Simulation summary

At the ωB97M-V//ωB97X-D3(BJ) level, gaseous Ru(acac) (name: (acetylacetonato)ruthenium) (remark: a ground state's spin is unsure) shows a change in electronic energy from doublet to quartet of 0.14 eV. According to HSE06, a zinc vacancy defect next to silicon on the zinc site (Vac_Zn–Si_Zn) in ZnO (charge +2, spin 1, about Cs symmetry, nucleus: O with 3 Zn at 1.88 to 1.92 Å, 3.44 Å from the atom with the most spin) has a smallest-magnitude principal value of the ¹⁷O hyperfine tensor of -0.90 MHz, a ¹⁷O HFC principal value A_ii (second largest in magnitude) of -1.79 MHz, a largest-magnitude principal value of the ¹⁷O hyperfine tensor of -11.3 MHz and a core spin-polarisation contribution to A_iso(¹⁷O) of 3.12 MHz. According to r²SCAN+rVV10, antipolar orthorhombic (Pbca) HfO2 with Y on 18.8% of the cation sites and compensating vacancies on 4.69% of the O sites (stress-free, one quasi-random Hf26Y6O61 cell) (remark: a more distorted form of the stress-free antipolar phase is lower) has a volume per cation site of 34.02 Å3. According to r²SCAN-D4//ωB97X-D3(BJ), the product complex of the gas-phase ligand exchange ZnCl2 + Al(CH3)3 → Zn(CH3)Cl + Al(CH3)2Cl (singlet) (remark: not checked against measurements) has a relative enthalpy at 298 K (vs. separated reactants) of -159.7 kJ mol⁻¹. At the r²SCAN-D4//ωB97X-D3(BJ) level, the protolysis reaction MoCl5(g) + CH3CH(CH3)OH(g) → Mo(CH3CH(CH3)O)Cl4(g) + HCl(g) (remark: the same calculation in ωB97M-V missed its lab check on transition metals' reaction enthalpies) shows a heat of reaction ΔH at 298 K of -52.5 kJ mol⁻¹. According to ωB97X-D3(BJ), gaseous MoClBr4 (name: tetrabromochloromolybdenum) has a Mo–Cl distance of 2.165 angstrom, a centre-to-ligand Mo–Br distance of 2.406 angstrom, a smallest bromine–molybdenum–bromine angle of 85 °, a largest ∠Br–Mo–Br of 147 °, a Br-Mo-Cl bond angle (min.) of 107 ° and a largest ∠Br–Mo–Cl of 108 °. At the HSE06 ΔSCF on r²SCAN+rVV10 geometries level, a surface O atom (bonded to Hf, and to Hf of the adsorbate; accepting an H bond from O; level with the adsorbate-free surface's top heavy atom) beside the adsorbed product of the step O-Hf(C5H5)(NMe2)2* + O3 → O-Hf(C5H5)(NMe2)(NMeCH2-OOOH)* (earlier: HfCp(NMe2)3 binds at O-H and loses NMe2 as HNMe2) on hydroxylated monoclinic HfO2(-111), with 2.3 terminal OH and 2.3 bridging OH per nm² (coverage 0.76 per nm²) (remark: its lab check passed, but had no case like this; the product may have lower forms) shows a binding energy E_b of the oxygen 1s level with respect to the vacuum level of the surface without adsorbates (calibrated to one measured line) of 534.70 eV and a ΔE_B(O 1s) relative to the substrate line of -0.50 eV. According to r²SCAN ΔSCF on r²SCAN+rVV10 geometries, a surface Ru atom (bonded to H, 6 Al and 4 Ru, and to C of the adsorbate; 0.2 Å above the adsorbate-free surface's top heavy atom; one of 2 alike) beside intact adsorbed (benzene)(1,3-cyclohexadiene)ruthenium on pristine RuAl(110) (areal coverage of 1.00 per square nanometer) (remark: its lab check passed, but had no case like this; partly dissociated, with a bond stretched by over 18%; its calibration, in a metal, may not carry over; at best metastable, as a reacted form is lower) has a Ru 3d5/2 binding energy (referenced to the Fermi level, calibrated to one measured line) of 278.93 eV.